Computed values

We ran DFT-PBEsol on a neutral K monovacancy (site 2 of 3) in monoclinic K6Si2O7 in P21/c, monoclinic (30-atom supercell, referenced to the pure elements) (remark: doubtful: it includes the strain energy of another functional's geometry) and found that its energy of formation is 3.54 eV.
When a neutral Li interstitial in CuIn2O4 in I41/amd (28-atom cell, from the pure elements) is calculated with DFT-PBEsol, the energy of formation is -2.56 eV.
We ran PET-OMAD-S (machine-learned potential) on a neutral N vacancy (next to 1 Nb and 4 Ti) in TiNbCN in P-6m2 (36-atom cell, from the pure elements) and found that its energy of formation is 3.47 eV.
When a neutral O monovacancy (next to 1 Cu and 1 La) in tetragonal SrLaCuO4 in I4mm, tetragonal (35-atom supercell, referenced to the pure elements) is calculated with DFT-PBE (remark: doubtful: it includes the strain energy of another functional's geometry), the energy of formation is 2.54 eV.
When neutral Te on the S site in monoclinic Cd4SSeTe2 in Pm, monoclinic (32-atom supercell, referenced to the pure elements) is calculated with DFT-PBEsol, the energy of formation is 0.35 eV.
When a neutral O monovacancy in trigonal CaSbAsO6 in P312, trigonal (27-atom supercell, referenced to the pure elements) is calculated with DFT-PBEsol, the energy of formation is 3.55 eV.
We ran r2SCAN+rVV10 on a neutral K monovacancy (4-fold site) in tetragonal K3TaO8 in I-42m, tetragonal (24-atom supercell, referenced to the pure elements) (remark: doubtful: it includes the strain energy of another functional's geometry) and found that its energy of formation is 4.83 eV.
When a neutral Hf monovacancy in cubic HfCo2 in Fd-3m, cubic (Hf-rich environment, 24 atoms per supercell) is calculated with DFT-PBEsol, the energy of formation is 2.37 eV.